First-principles data

At the r2SCAN+rVV10 level, KWSbO6 (space group Ima2) shows a volume per atom of 15.1 Å³/atom.